SnV4Te8 (F-43m) by r2SCAN+rVV10 -> magnetic polarization J 0.25 T, degree of spin polarisation at the Fermi energy 87 %
hexagonal HfAu2Zn (P63/mmc, no. 194) by DFT (r2SCAN) -> Fermi-level density of states g(E_F) in the presence of SOC 0.56 per eV per atom